a single Cu adatom on Cu(110) under 1.5% of biaxial compression
functional: transition-state theory on PBEsol with r²SCAN+rVV10's prefactor
remark: not checked against measurements
hopping rate per path in the second easiest direction at 25 °C: 3.8e-10 s⁻¹
hopping rate per path in the second easiest direction at 100 °C: 1e-05 s⁻¹
hopping rate per path in the second easiest direction at 250 °C: 1.1 s⁻¹
hopping rate per path in the second easiest direction at 400 °C: 700 s⁻¹

a single Ru adatom on Mo(100)
functional: transition-state theory on r²SCAN+rVV10 with PBEsol's prefactor
remark: this method missed its lab check on barriers; the slab's magnetism may be an artefact
hopping rate per path in the second easiest direction at 25 °C: 9.1e-11 s⁻¹
hopping rate per path in the second easiest direction at 100 °C: 2.8e-06 s⁻¹
hopping rate per path in the second easiest direction at 250 °C: 0.36 s⁻¹
hopping rate per path in the second easiest direction at 400 °C: 250 s⁻¹